r²SCAN+rVV10 gives the etch step (*O)2SiF2 + HCl(g) + NH3(g) → (*O)SiClF2 + *OH + NH3(g) (HCl breaking the Si-O back bond, with NH3 as the proton's relay; once the site has reacted with 1 HF) on noncrystalline SiO2 surface with 4.1 OH per 100 Å² (at the Si atom initially bonded to two F (1.57, 1.58 Å) and two O (1.60, 1.61 Å), 1.61 Å bond cleaved, 1.45 nm² surface cell) (remark: one patch of a glass that a learned potential made; one site of one small amorphous model; the saddle covers only a later part of the step; the surface is metastable, as it has a lower form) a ZPE correction to the transition-state energy relative to the separated reactants of 0.19 eV.